Calculated properties

1. ZrO2 in P42/nmc: DFT (PBE) cell length a 3.621 Å, unit-cell parameter c 5.283 Å, crystal density 5.908 g/cc, average nearest-neighbor distance 2.077 Å, average distance from Zr to its 4 nearest neighbors 2.077 Å; vs lab value: a = 5.11 Å (tetragonal, face-centred fluorite-type cell), density = 6.1 g/cm³ (tetragonal, high-temperature form)
2. Li-Au compound Li2Au5 in C2/m: PET-OMAD-S (machine-learned potential) (remark: without LO-TO splitting) highest phonon wavenumber at q = 0 (without LO–TO splitting) 388 1/cm
3. TiGe2O6 in C2, (001) surface, 17.6 Å film: SevenNet-0 (machine-learned potential) surface energy per unit area 0.4 J/m^2
4. Co-Pd compound CoPd in R-3m, (10-10) surface, film thickness 6.1 Å: MEAM (force field) surface energy per unit area 2.0 J/m^2
5. InGa3O6 in Pc: SevenNet-0 (machine-learned potential) cell volume per atom 10 A^3/atom
6. Ta2VC3 in I4/mmm: LAK DOS within ~0.4 eV of EF 0.385 states/eV per atom
7. barium strontium zirconium oxide (BaSrZr2O6) in P4/mmm: DFT-LDA heat of formation -3.7 eV atom⁻¹
8. yttrium hexaboride in Pm-3m, neutral carbon interstitial (C_i), 28-atom supercell, B-rich conditions: DFT (PBEsol) formation energy 3.4 eV